Computed values

According to ωB97M-V//ωB97X-D3(BJ), gaseous IrCp(CO)(NCMe) (name: (acetonitrile)(carbonyl)(cyclopentadienyl)iridium) has a Ir 5d share of the extra electron's orbital in the fragmented anion of 52 %, a C 2p share of the extra electron's orbital in the fragmented anion of 37 %, a O 2p share of the extra electron's orbital in the fragmented anion of 7 % and a root-mean-square radius of the extra electron's orbital in the fragmented anion of 1.9 Å.

At the transition-state theory on optB88-vdW//r2SCAN+rVV10 level, (cyclopentadienyl)tris(dimethylamido)hafnium adsorbed on a full inhibitor layer of benzenethiol (bound by PhSH → C6H5S* + ½ H2; 5.4 per nm²) on clean Cu(111) surface (1.48 nm² cell, gas at 10 Pa) (remark: not checked against measurements; with estimated vibrations) shows a log10 of the equilibrium fractional coverage by the intact molecule, ignoring reactions (250 °C) of -7.5.

According to r2SCAN + harmonic transition-state theory, interstitial F (F(i)) diffusion in cubic RhAl in Pm-3m (under 1 bar each of HF and H2, as if the solution stayed dilute and no compound formed) (remark: not checked against measurements) has a log10 of the permeability in atoms/(m s) (100 °C) of -39.5, a log10 of the permeability in atoms/(m s) (400 °C) of -13.9 and a log10 of the permeability in atoms/(m s) (800 °C) of -2.0.

At the HSE06-D3(BJ)//r2SCAN+rVV10 level, the reaction O-H* + MoOCl4 → O-MoOCl3* + HCl on amorphous Ta2O5 with 4.7 OH per nm² (1.27 nm² cell) (remark: r2SCAN+rVV10 missed its lab check on barriers; a lower path may exist; a proton moves first, over the path's highest saddle; includes a surface proton's move; one patch of a glass that a learned potential made; other bonds change too; the slab has a lower form) shows an activation barrier (from the adsorbed state) of 0.25 eV.

According to TASK on r2SCAN geometries, the antiphase boundary on (110) in GaAs in F-43m (after sliding sideways from the ideal structure, under 3% tensile strain along the plane's normal, counting the work against that constant stress, repeated every 31 Å) (remark: not checked against measurements) has a calculated band gap narrowing of 0.331 eV, a valence band edge relative to the perfect crystal's of 0.234 eV and a conduction band edge relative to the perfect crystal's of -0.097 eV.

According to HSEsol, a H interstitial in cubic C in Fd-3m (in its lowest form at each charge) has a relaxation volume (charge 0) of 4.8 Å³, a slope of the formation energy with tensile biaxial strain in the (001) plane (charge 0) of -252 meV/%, a slope of the formation energy with tensile strain under uniaxial stress along [110] (charge 0, minimum over orientations) of -233 meV/% and a slope of the formation energy with tensile strain under uniaxial stress along [110] (charge 0, maximum over orientations) of -17 meV/%.

According to r²SCAN, a Zn atom (neighbours O at 1.91, 2.01 and 2.03 Å; H at 1.67 Å; nearest metal Zn at 2.98 Å; 1.67 Å from the defect) at interstitial H (charge -1; as H on metal; nearest metals Zn at 1.7 Å, Zn at 1.7 Å, Zn at 2.6 Å, Zn at 2.8 Å and Zn at 3.3 Å) in a-InGaZnO4 (remark: such values missed their lab check; a learned potential made the glass; usually not the lowest form at this charge; includes a lasting rearrangement of the glass; the sign means little, as η is near 1) has a quadrupole coupling C_Q of ⁶⁷Zn of 19.2 MHz and a field-gradient asymmetry η of 0.97.

At the PBEsol on rescaled r2SCAN geometries level, a free-standing 4.01 nm thick (110) film of Mo in Im-3m (18 atomic layers, 300 K, current along [1-1-1]) (remark: not checked against measurements) shows a ballistic conductance per width (Fermi level shifted by -0.2 eV) of 62.5 G₀/nm, a ballistic conductance per width (Fermi level shifted by -0.1 eV) of 64.0 G₀/nm, a ballistic conductance per width (Fermi level shifted by +0.1 eV) of 70.8 G₀/nm and a ballistic conductance per width (Fermi level shifted by +0.2 eV) of 77.1 G₀/nm.

According to scalar-relativistic r2SCAN, an isolated Li⁰–Re⁰ atom pair (lowest electronic state found) has a highest occupied orbital energy (0.4 Å apart) of -6.37 eV, a highest occupied orbital energy (0.45 Å apart) of -6.43 eV, a highest occupied orbital energy (0.5 Å apart) of -5.98 eV, a highest occupied orbital energy (0.6 Å apart) of -5.45 eV, a highest occupied orbital energy (0.7 Å apart) of -5.24 eV and a highest occupied orbital energy (0.8 Å apart) of -5.13 eV.

At the detailed balance with unit sticking on r2SCAN+rVV10//rev-vdW-DF2 level, CH3CH2CH3 on the Al-terminated (001) surface of θ-phase CuAl2 (remark: the same calculation in rev-vdW-DF2 missed its lab check on binding energies) shows a log10 of the desorption rate constant in s⁻¹ (200 °C) of 12.5, a log10 of the desorption rate constant in s⁻¹ (300 °C) of 12.8 and a log10 of the desorption rate constant in s⁻¹ (400 °C) of 13.0.

According to transition-state theory on r2SCAN+rVV10, the reaction O-H* + HfCl4 → O-HfCl3* + HCl at a full inhibitor layer of butanethiol (bound by BuSH + OH* → C4H9S* + H2O; 2.7 per nm²) on non-crystalline TiO2 with 4.1 surface OH groups per square nanometer (1.46 nm² cell, gas at 10 Pa) (remark: not checked against measurements; one patch of a glass that a learned potential made; with estimated vibrations) has a Arrhenius activation energy of desorption of the gaseous product (250 °C) of 0.53 eV, a log10 of the prefactor of desorption of the gaseous product in s⁻¹ (250 °C) of 15.8 and a log10 of the rate constant of desorption of the gaseous product in s⁻¹ (250 °C) of 10.7.

At the r2SCAN ΔSCF on r2SCAN+rVV10 geometries level, an O atom (bonded to C) of gaseous carbonyl fluoride (COF2) (isolated molecule) shows a core-level O 1s binding energy (from the vacuum level, calibrated to one measured line) of 540.60 eV, a core-level O 1s binding-energy shift (relative to O bonded to 2 H in gaseous H2O) of 0.70 eV, an initial-state part of the O 1s shift (relative to O bonded to 2 H in gaseous H2O) of 1.36 eV and a final-state (screening) part of the O 1s shift (relative to O bonded to 2 H in gaseous H2O) of -0.66 eV.